Computed values

Q: What does DFT-r2SCAN give for an In atom (bonded to 5 O; 3.02 Å from the defect) at an O vacancy holding two H (charge +2; as one H on metal and a hydroxyl; the missing O was bonded to 4 In; nearest metals In at 2.0 Å, In at 2.2 Å, In at 2.3 Å, In at 2.5 Å and Ga at 3.5 Å) in amorphous In-Ga-Zn-O (In:Ga:Zn = 3:1:2) (remark: not checked against measurements; a learned potential made the glass; includes a lasting rearrangement of the glass; without the cell's charged background, about 0.2 eV higher per unit of positive charge; with the core hole its sign may differ)?
A: The In 1s XPS binding energy shift (initial-state approximation) referenced to the mean of all In sites in the defect-free film is 0.41 eV and the initial-state contribution to the In 1s binding energy shift, referenced to the same atom with no defect present is 0.17 eV.

Task: estimate the HSE06 on r2SCAN geometries result for hexagonal SiC (4H, P6₃mc) with 1.3×10²¹ P atoms/cm³ occupying 2.78% of the Si positions (neutral dopant in a periodic supercell, quasi-cubic site with 4 C neighbors, undoped r2SCAN lattice parameters, 3m site symmetry, without SOC) (remark: not checked against measurements; another form is close in energy, and other methods may prefer it).
Answer: E(lowest split CBM level, doped) − E_CBM(undoped) -0.088 eV, fraction of conduction-band-edge spectral weight in the lowest of the split levels 91 %, shift with doping of the next-to-lowest level of the split conduction band minimum (CBM) 0.017 eV and spectral weight of the second-lowest level of the split conduction band edge 8 %

Task: estimate the PBE0-D3(BJ)//ωB97X-D3(BJ) result for the electron-impact fragmentation of AlCl2(NH3) gas into the cation AlCl(NH3)⁺ and the atomic anion Cl⁻ (remark: not checked against measurements).
Answer: thermochemical onset at 0 K 7.41 eV

Q: What does r2SCAN+rVV10//rev-vdW-DF2 give for H atom transfer from adsorbed CH3CHC to the Al-terminated θ-CuAl2(001) surface, leaving CH2CHC* (remark: the same calculation in rev-vdW-DF2 missed its lab check)?
A: The reaction barrier measured from the adsorbed reactant is 1.20 eV.

Q: What does a collision-limit estimate on ωB97M(2)//PBE0-D3(BJ) give for the gas-phase reaction AlMe2(OAc) → AlMe2 + OAc (remark: not checked against measurements)?
A: The upper bound on log10(k∞/s⁻¹) at 200 °C is -45.2, the upper bound on log10(k∞/s⁻¹) at 300 °C is -33.9 and the upper bound on log10(k∞/s⁻¹) at 400 °C is -26.0.

Task: estimate the r2SCAN+rVV10 result for the band of the rock of CH2 bonded to C and N (mixed with the rock of CH3 bonded to C; rock of CH3 bonded to N; the higher in wavenumber of 2 such; one mode per cell) at the reacting site after the step O-H* + Hf(NEtMe)4 → O-Hf(NEtMe)3* + HNEtMe on hydroxylated α-cristobalite SiO2(101) (single silanols, 4.9 OH/nm²) (computational cell 1.6 nm² in area) (remark: the product may have lower forms).
Answer: contribution of the assigned motion to the band 32 %

Task: estimate the ωB97M-V//ωB97X-D3(BJ) result for bond breaking in a free AlCl molecule to give neutral Al and Cl atoms (remark: not checked against measurements).
Answer: bond cleavage energy at 0 K 5.30 eV

Task: estimate the DFT-r2SCAN result for an In atom (bonded to 5 O; 2.67 Å from the defect) at an O vacancy (charge 0; the missing O was bonded to 2 In and 1 Ga; nearest metals Ga at 1.7 Å, In at 1.9 Å, In at 2.7 Å, In at 3.5 Å and In at 3.6 Å) in amorphous InGaZnO4 (a-InGaZnO4) (remark: such values missed their lab check, which had only other elements; a learned potential made the glass).
Answer: QCC C_Q for In-115 -299 MHz and asymmetry ηQ of the quadrupole coupling tensor 0.83

Task: estimate the rev-vdW-DF2 result for RhO adsorbed on Rh(111) (remark: this method missed its lab check).
Answer: E_f [reference phases: Rh(s), H2O(g), H2(g)] 2.04 eV

Q: What does DFT-r2SCAN give for molecular O2 trapped interstitially in an amorphous In/Ga/Zn oxide, In:Ga:Zn = 3:2:1 (remark: a learned potential made the glass; not checked against measurements, and a related check on crystals missed)?
A: The σ[ε(0/-2)] across void-adjacent sites is 0.18 eV, the σ[ε(0/-1)] across void-adjacent sites is 0.32 eV and the σ[ε(-1/-2)] across void-adjacent sites is 0.20 eV.

Task: estimate the DFT-PBEsol result for diffusion of the Cl_O-V_O complex in HfSiO4 (I41/amd) (path: the lowest for long-range travel, charge +3) (remark: a rival form or path lies close; not checked against measurements).
Answer: minimum eigenvalue of ΔPij = Pij(saddle) − ⟨Pij(ground state)⟩, averaged over orientations, P being the elastic dipole tensor (positive for expansion) -10.4 eV, middle eigenvalue of ΔP = P_saddle − ⟨P_ground state⟩, with ⟨ ⟩ the average over orientations (positive for lattice expansion) 7.2 eV and largest eigenvalue of ΔPij = Pij(saddle) − ⟨Pij(ground state)⟩ averaged over orientations (positive for lattice expansion) 15.5 eV

Q: What does rev-vdW-DF2 give for bond scission in CH3C(C)(CH2)NH2* to give CH3C(C)CH2* and NH2* on a β-Mo2N(001) slab terminated by Mo and N atoms?
A: The TS C···N distance (bond cleavage) is 2.31 angstrom, the transition-state imaginary-mode wavenumber with immobile slab atoms, sign dropped is 366 cm-1, the net adsorbate charge at the transition state from Bader analysis is -1.37 e and the change in forward activation energy on including zero-point energy is -0.16 eV.

Task: estimate the r2SCAN+rVV10 result for a slab model of the monoclinic ZrO2 (-111) surface (P21/c, free-standing, 5 cation layers) (relaxed in-plane lattice parameters, as-cut surface areas, clean surfaces) (remark: not checked against measurements; the k-mesh can miss a band edge).
Answer: electron affinity from the bulk CBM, averaged over both surfaces 3.01 eV

Task: estimate the optB88-vdW//rev-vdW-DF2 result for HCOOH(a) → HCOO(a) + H(a) on the Ru(10-15) facet (remark: the same calculation in rev-vdW-DF2 missed its lab check).
Answer: reaction barrier measured from the adsorbed reactant 0.44 eV and transition-state energy relative to the gas-phase reactant -0.85 eV

Q: What does ωB97X-D3(BJ) give for gaseous GeCl3(O2CH)⁺ (doublet, cation of: trichloro(formato)germane)?
A: The zero-point energy correction is 0.771 eV, the lowest harmonic wavenumber ν̃_min is 41 cm-1 and the max. harmonic vib. freq. is 3063 cm-1.

Task: estimate the r2SCAN+rVV10 result for the reaction H(g) + H* → H2(g) (abstraction by a radical) at a surface Si atom on hydrogen-passivated silicon (001) 2×1 surface with one buried C atom just under the reaction site (slab model with a 2.36 nm² lateral cell) (remark: not checked against measurements).
Answer: E_ads before reaction (negative = bound) -0.07 eV, ΔE_rxn from the separated reactants to the separated products -1.08 eV, reaction energy from separated reactants to adsorbed products, before desorption -1.11 eV and energy of desorption of the gaseous product 0.03 eV